{"formula": "amorphous In-Ga-Zn oxide (In:Ga:Zn = 10:1:1)", "case": "In atom (neighbours O at 2.11, 2.12, 2.22, 2.35 and 2.37 Å; H at 1.94 Å; nearest metal In at 3.29 Å; 1.94 Å from the defect) at an O vacancy holding one H (charge +1; as H on metal; the missing O was bonded to 3 In; nearest metals In at 1.9 Å, In at 2.2 Å, In at 2.8 Å, In at 3.3 Å and In at 3.6 Å)", "xc": "r²SCAN ΔSCF", "remark": "not checked against measurements; a learned potential made the glass; without the cell's charged background, about 0.2 eV higher per unit of positive charge", "core-level In 3d binding-energy shift (relative to its element's mean in the defect-free film) [eV]": 0.24}
{"formula": "InGaZnO4 (amorphous, quench rate = 3 K/ps)", "case": "In atom (neighbours O at 2.05, 2.07, 2.13, 2.30, 2.39 and 2.51 Å; nearest metal Zn at 2.94 Å; 2.57 Å from the defect) at an O vacancy (charge +2; the missing O was bonded to 3 In; nearest metals In at 2.3 Å, In at 2.6 Å, In at 2.7 Å, Ga at 2.8 Å and Ga at 3.1 Å)", "xc": "LAK ΔSCF on r²SCAN geometries", "remark": "not checked against measurements; a learned potential made the glass; without the cell's charged background, about 0.2 eV higher per unit of positive charge", "core-level In 3d binding-energy shift (relative to its element's mean in the defect-free film) [eV]": 0.65}
{"formula": "amorphous In2O3", "case": "In atom (neighbours O at 2.15, 2.18, 2.19 and 2.42 Å; H at 1.80 Å; nearest metal In at 3.19 Å; 1.8 Å from the defect) at an O vacancy holding two H (charge +2; as one H on metal and a hydroxyl; the missing O was bonded to 4 In; nearest metals In at 2.0 Å, In at 2.3 Å, In at 2.4 Å, In at 3.0 Å and In at 3.7 Å)", "xc": "r²SCAN ΔSCF", "remark": "not checked against measurements; a learned potential made the glass; without the cell's charged background, about 0.2 eV higher per unit of positive charge", "core-level In 3d binding-energy shift (relative to its element's mean in the defect-free film) [eV]": 0.32}
{"formula": "amorphous In-Ga-Zn oxide (In:Ga:Zn = 2:1:1)", "case": "In atom (with a share of the trapped electrons; neighbours O at 2.11, 2.20, 2.28 and 2.28 Å; nearest metal In at 2.91 Å; 2.24 Å from the defect) at an O vacancy (charge 0; the missing O was bonded to 4 In; nearest metals In at 1.9 Å, In at 2.2 Å, In at 2.6 Å, In at 2.7 Å and Zn at 3.2 Å)", "xc": "r²SCAN ΔSCF", "remark": "not checked against measurements; a learned potential made the glass", "core-level In 3d binding-energy shift (relative to its element's mean in the defect-free film) [eV]": -0.60}
{"formula": "amorphous indium gallium oxide with an atomic In:Ga ratio of 1:5", "case": "In atom (neighbours O at 2.07, 2.12, 2.13, 2.14, 2.26 and 2.64 Å; nearest metal Ga at 3.03 Å; 2.43 Å from the defect) at interstitial H (charge +1; as a hydroxyl; nearest metals In at 2.4 Å, Ga at 2.5 Å, In at 2.6 Å, Ga at 3.0 Å and Ga at 3.4 Å)", "xc": "HSE06 ΔSCF on r²SCAN geometries", "remark": "not checked against measurements; a learned potential made the glass; without the cell's charged background, about 0.2 eV higher per unit of positive charge", "core-level In 3d binding-energy shift (relative to its element's mean in the defect-free film) [eV]": 0.00}
{"formula": "amorphous indium gallium oxide with an atomic In:Ga ratio of 3:1", "case": "In atom (neighbours O at 2.07, 2.11, 2.11, 2.19 and 2.25 Å; nearest metal In at 3.16 Å; 2.31 Å from the defect) at an O vacancy (charge +2; the missing O was bonded to 3 In; nearest metals In at 2.2 Å, In at 2.3 Å, In at 2.3 Å, In at 3.6 Å and In at 3.6 Å)", "xc": "HSE06 ΔSCF on r²SCAN geometries", "remark": "not checked against measurements; a learned potential made the glass; without the cell's charged background, about 0.2 eV higher per unit of positive charge", "core-level In 3d binding-energy shift (relative to its element's mean in the defect-free film) [eV]": 0.30}
{"formula": "amorphous InGaZnO_x (In/Ga/Zn molar ratio 4/2/3)", "case": "In atom (neighbours O at 2.11, 2.11, 2.20, 2.21 and 2.53 Å; H at 1.79 Å; nearest metal Ga at 3.32 Å; 1.79 Å from the defect) at an O vacancy holding one H (charge -1; as H on metal; the missing O was bonded to 3 In; nearest metals In at 1.7 Å, In at 2.1 Å, In at 2.3 Å, Ga at 3.0 Å and Zn at 3.1 Å)", "xc": "HSE06 ΔSCF on r²SCAN geometries", "remark": "not checked against measurements; a learned potential made the glass; it may ionize in a larger cell; metals trap two of the electrons, and in HSE06 such forms are almost never as stable as charge +1; without the cell's charged background, about 0.2 eV higher per unit of positive charge", "core-level In 3d binding-energy shift (relative to its element's mean in the defect-free film) [eV]": -0.03}
{"formula": "amorphous InGaZnO_x (In/Ga/Zn molar ratio 5/1/3)", "case": "In atom (neighbours O at 2.12, 2.15, 2.16, 2.21 and 2.31 Å; H at 1.88 Å; nearest metal In at 3.02 Å; 1.88 Å from the defect) at an O vacancy holding two H (charge 0; as two H on metals; the missing O was bonded to 3 In and 1 Zn; nearest metals In at 1.9 Å, In at 2.5 Å, In at 2.5 Å, Zn at 2.6 Å and In at 3.6 Å)", "xc": "LAK ΔSCF on r²SCAN geometries", "remark": "not checked against measurements; a learned potential made the glass", "core-level In 3d binding-energy shift (relative to its element's mean in the defect-free film) [eV]": -0.61}
{"formula": "amorphous indium zinc oxide with an atomic In:Zn ratio of 1:2", "case": "In atom (with a share of the trapped electrons; neighbours O at 2.15, 2.16, 2.16, 2.33 and 2.37 Å; nearest metal Zn at 2.76 Å; 2.1 Å from the defect) at an O vacancy (charge 0; the missing O was bonded to 2 In and 2 Zn; nearest metals Zn at 1.7 Å, In at 1.8 Å, In at 2.1 Å, Zn at 2.9 Å and Zn at 3.5 Å)", "xc": "r²SCAN ΔSCF", "remark": "not checked against measurements; a learned potential made the glass; it may ionize in a larger cell", "core-level In 3d binding-energy shift (relative to its element's mean in the defect-free film) [eV]": -0.22}
{"formula": "amorphous InGaZnO_x (In/Ga/Zn molar ratio 1/1/4)", "case": "In atom (with a share of the trapped electrons; neighbours O at 2.06, 2.06, 2.12 and 2.23 Å; nearest metal Zn at 2.82 Å; 1.92 Å from the defect) at an O vacancy (charge 0; the missing O was bonded to 1 In and 3 Zn; nearest metals Zn at 1.5 Å, Zn at 1.7 Å, In at 1.9 Å, Zn at 2.5 Å and Zn at 3.6 Å)", "xc": "HSE06 ΔSCF on r²SCAN geometries", "remark": "not checked against measurements; a learned potential made the glass", "core-level In 3d binding-energy shift (relative to its element's mean in the defect-free film) [eV]": -0.42}
{"formula": "amorphous In-Ga-Zn oxide (In:Ga:Zn = 3:1:2)", "case": "In atom (neighbours O at 2.03, 2.08, 2.10, 2.16 and 2.49 Å; nearest metal Zn at 3.25 Å), defect-free, quenched sample 3", "xc": "r²SCAN ΔSCF", "remark": "not checked against measurements; a learned potential made the glass", "core-level In 3d binding-energy shift (relative to its element's mean in the defect-free film) [eV]": -0.15}
{"formula": "amorphous In-Ga-Zn oxide (In:Ga:Zn = 3:2:1)", "case": "In atom (neighbours O at 2.06, 2.09, 2.15, 2.18 and 2.34 Å; nearest metal Zn at 3.01 Å), defect-free, quenched sample 2", "xc": "LAK ΔSCF on r²SCAN geometries", "remark": "not checked against measurements; a learned potential made the glass", "core-level In 3d binding-energy shift (relative to its element's mean in the defect-free film) [eV]": 0.27}
{"formula": "amorphous In-Zn oxide (In:Zn = 1:1)", "case": "In atom (neighbours O at 2.08, 2.15, 2.16 and 2.19 Å; H at 1.85 Å; nearest metal Zn at 2.97 Å; 1.85 Å from the defect) at an O vacancy holding two H (charge +2; as one H on metal and a hydroxyl; the missing O was bonded to 2 In and 1 Zn; nearest metals Zn at 1.9 Å, In at 2.0 Å, In at 2.3 Å, In at 3.2 Å and In at 3.4 Å)", "xc": "HSE06 ΔSCF on r²SCAN geometries", "remark": "not checked against measurements; a learned potential made the glass; without the cell's charged background, about 0.2 eV higher per unit of positive charge", "core-level In 3d binding-energy shift (relative to its element's mean in the defect-free film) [eV]": 0.52}
{"formula": "amorphous InGaZnO_x (In/Ga/Zn molar ratio 5/1/6)", "case": "In atom (neighbours O at 2.02, 2.05, 2.13 and 2.13 Å; nearest metal Zn at 3.04 Å; 2.29 Å from the defect) at an O vacancy (charge +2; the missing O was bonded to 1 In, 1 Ga and 2 Zn; nearest metals Zn at 2.0 Å, Ga at 2.1 Å, In at 2.3 Å, Zn at 2.8 Å and Zn at 3.0 Å)", "xc": "r²SCAN ΔSCF", "remark": "not checked against measurements; a learned potential made the glass; without the cell's charged background, about 0.2 eV higher per unit of positive charge", "core-level In 3d binding-energy shift (relative to its element's mean in the defect-free film) [eV]": 0.46}
{"formula": "amorphous InGaZnO_x (In/Ga/Zn molar ratio 3/1/1)", "case": "In atom (with a share of the trapped electrons; neighbours O at 2.17, 2.19, 2.22 and 2.28 Å; nearest metal In at 2.80 Å; 1.95 Å from the defect) at an O vacancy (charge 0; the missing O was bonded to 3 In; nearest metals In at 1.7 Å, In at 2.0 Å, In at 2.6 Å, Zn at 3.3 Å and In at 3.6 Å)", "xc": "HSE06 ΔSCF on r²SCAN geometries", "remark": "not checked against measurements; a learned potential made the glass", "core-level In 3d binding-energy shift (relative to its element's mean in the defect-free film) [eV]": -0.32}
{"formula": "amorphous InGaZnO_x (In/Ga/Zn molar ratio 4/1/1)", "case": "In atom (with a share of the trapped electrons; neighbours O at 2.15, 2.20, 2.26, 2.37 and 2.51 Å; nearest metal Ga at 2.81 Å; 1.71 Å from the defect) at an O vacancy holding one H (charge -1; as H on metal; the missing O was bonded to 3 In and 1 Zn; nearest metals Ga at 1.7 Å, In at 1.7 Å, In at 2.5 Å, In at 2.9 Å and Zn at 3.2 Å)", "xc": "HSE06 ΔSCF on r²SCAN geometries", "remark": "not checked against measurements; a learned potential made the glass; metals trap two of the electrons, and in HSE06 such forms are almost never as stable as charge +1; without the cell's charged background, about 0.2 eV higher per unit of positive charge", "core-level In 3d binding-energy shift (relative to its element's mean in the defect-free film) [eV]": -0.37}
{"formula": "amorphous indium zinc oxide with an atomic In:Zn ratio of 1:3", "case": "metal with a share of the trapped electrons at an O vacancy (charge 0)", "xc": "LAK ΔSCF on r²SCAN geometries", "remark": "not checked against measurements; a learned potential made the glass; most sites may ionize in a larger cell; some sites include a lasting rearrangement of the glass", "core-level In 3d binding-energy shift (relative to its element's mean in the defect-free film, mean over 14 sites where that is In) [eV]": -0.36, "core-level In 3d binding-energy shift (relative to its element's mean in the defect-free film, lowest of 14 sites where that is In) [eV]": -0.61, "core-level In 3d binding-energy shift (relative to its element's mean in the defect-free film, highest of 14 sites where that is In) [eV]": 0.07, "scatter (1σ) of the core-level In 3d binding-energy shift (over 14 sites where that is In) [eV]": 0.22, "core-level In 3d binding-energy shift (relative to its element's mean in the defect-free film, mean over the 10 sites where it's bonded to 4 O) [eV]": -0.31, "core-level In 3d binding-energy shift (relative to its element's mean in the defect-free film, mean over the 3 sites where it's bonded to 5 O) [eV]": -0.52}
{"formula": "amorphous HfO2 on amorphous In2O3", "case": "In atom (bonded to 6 O at 2.16 to 2.36 Å; 7.0 Å into the amorphous In2O3 from the interface) in a stack", "xc": "HSE06 ΔSCF", "remark": "atoms' shifts narrowly missed their lab check; one small model of the interface", "core-level In 3d binding-energy shift (relative to the mean line inside the amorphous In2O3) [eV]": 0.21}